Ni₄Mn₃ErO₁₂ [Im3̄, No. 204] by PBE+U → formation energy -1.72 eV per atom
Sc3Al2N5 [I4/mmm] by PBEsol → formation energy -1.67 eV per atom
Co₆HfGe₆ [P6/mmm, No. 191] by PBEsol → formation energy -0.39 eV per atom
NiZrSi₄ [R3̄m, No. 166] by PBEsol → formation energy -0.49 eV per atom